compound; space group; case; theory; remark; result
Ag2 Se4 Te1; Pbam, no. 55; vanadium substituting for Te, substituted fraction x = 1/4; r2SCAN+rVV10; doubtful: it includes the strain energy of another functional's geometry; substitution energy -2.57 eV
Pb1 Se2 Sr1; R3̄m, no. 166; -; SevenNet-0 (machine-learned potential); -; "elastic constant C44 29.37 GPa; Poisson's ratio (Hill average) 0.287; longitudinal speed of sound in a polycrystal 3.341 km/s; transverse speed of sound in a polycrystal 1.826 km/s; elastic Debye temperature 193.3 K"
Ag2 In2 Se1 Te3; C2, no. 5; -; HSE06; -; calculated band gap 0.92 eV
(112̄0)-oriented In1 P1 S1 Zn1 surface; R3m, no. 160; 4.0 Å thin film; HSE06; -; surface energy 0.42 J/m2
Al8 Hf1 Sc3; Cm, no. 8; neutral Hf-on-Sc antisite defect (HfSc) (next to 12 Al and 4 Sc), pure-element reservoirs, 36-atom supercell; MS-PBEl; doubtful: it includes the strain energy of another functional's geometry; formation energy 0.14 eV
O7 Ta2 Th1; C2/m, no. 12; -; DD-RSH-CAM; -; "calculated widest gap near the Fermi level 5.366 eV; calculated gap between filled and empty levels 5.366 eV"
Cu2 La1 O4 Sb2 Se2; Fmmm, no. 69; Ni substituting for Cu (NiCu), substituted fraction x = 1/6; r2SCAN+rVV10; -; "lattice constant a 5.434 Å; lattice constant b 5.433 Å; lattice constant c 24.74 Å; mean distance from the doped site to its 8 nearest neighbours 2.554 Å; change in volume per atom -0.011 %"
Co1 Ni6 Ti1; P4/mmm, no. 123; Mn substituting for Ni (MnNi) (site 2 of 2), substituted fraction x = 1/24; PBEsol; -; "density of states within about 0.4 eV of the Fermi level 1.079 states/eV per atom; spin polarisation near the Fermi level -49.10 %; net spin moment of the cell 16.95 μB; largest spin moment on one atom 2.632 μB"
Ge1 Ta1 Y1; I4/mmm, no. 139; Nb substituting for Ta (NbTa), substituted fraction x = 1/10; HISS; -; density of states within about 0.4 eV of the Fermi level 0.619 states/eV per atom
Heusler NbCo₂Al; -; Ni substituting for Co (NiCo), substituted fraction x = 1/16; HSE06; doubtful: it includes the strain energy of another functional's geometry; substitution energy -0.45 eV
kyanite (Al2SiO5); P-1; Li substituting for Si (site 2 of 2), 1 in 8; r2SCAN+D4; doubtful: the cell isn't fully relaxed; "net spin moment of the cell 3 μB; largest spin moment on one atom 0.717 μB"
In3N2P; Imm2; (100) surface, 3.7 Å film; r²SCAN; -; "mean distance to the nearest neighbour 2.136 Å; distance between the film's outermost nuclei 3.657 Å; shortest distance between two atoms 2.061 Å"
Bi1 In3 S6; P2₁/m, no. 11; -; HSE06; -; electron effective mass 0.47 m_e
LaInO3; P21/m; (010) surface, 8.2 Å film; r2SCAN+SOC; doubtful: it includes the strain energy of another functional's geometry; surface energy 0.95 J/m2
Ag1 F4 Na1 O4 V2; P2/c, no. 13; neutral Cu interstitial (Cuᵢ), pure-element reservoirs, 48-atom supercell; HSE06; doubtful: it includes the strain energy of another functional's geometry; formation energy 1.23 eV
(101̄0)-oriented ordered MgSe₀.₅Te₀.₅ surface; R3̄m, no. 166; 10.4 Å thin film; CHGNet 0.3.0 (machine-learned potential); -; surface energy 0.40 J/m2
N1 Sn1 Y2; R3̄m, no. 166; -; r²SCAN; -; "lattice constant a 3.550 Å; lattice constant c 22.83 Å; density 6.207 g/cm³; mean distance to the nearest neighbour 2.633 Å; shortest distance between two atoms 2.436 Å"
Hg3ZnTe4; R3m; (11-20) surface, 4.5 Å film; HISS; -; calculated smallest direct gap 2.420 eV
(100)-oriented Al4 Mo1 surface; I4/m, no. 87; 6.5 Å thin film; PBEsol; -; density of states within about 0.2 eV of the Fermi level 0.554 states/eV per atom
Mo2 Ta3 W2; P1̄, no. 2; -; vdW-DF-cx; -; density of states within about 0.2 eV of the Fermi level 0.585 states/eV per atom
Al5 Ir4 Nb1; P4/mmm, no. 123; Sn substituting for Al (SnAl) (site 3 of 3), substituted fraction x = 1/20; PBEsol; -; density of states within about 0.4 eV of the Fermi level 0.301 states/eV per atom
NiCo2Ge2; Pmma; Ga substituting for Co (10-fold site), 1 in 12; PBEsol; -; substitution energy 0.98 eV
Al2 Ba1 Sn2; P4/nmm, no. 129; neutral Ba vacancy (VBa), pure-element reservoirs, 30-atom supercell; r²SCAN; -; formation energy 2.71 eV
Ni8CuAu; C2/m; -; r²SCAN; -; bulk modulus 199 GPa